GaAlNP (P3m1), (11-20) surface, 3.5 Å film by LDA => calculated band gap 2.45 eV
Ga₂InScB₄N₈ (C2, monoclinic) by PET-OMat-S (machine-learned potential) => VRH shear modulus G 117.8 GPa, VRH-averaged elastic modulus E 300.9 GPa, maximum zone-centre vibrational frequency of the computational cell 908.4 cm⁻¹, ΔE_mix vs. I-4 InGaB₂N₄ and I-4 ScGaB₂N₄ 4.074 meV per atom, ν (Hill average) 0.277, polycrystalline longitudinal sound velocity 8.534 km s⁻¹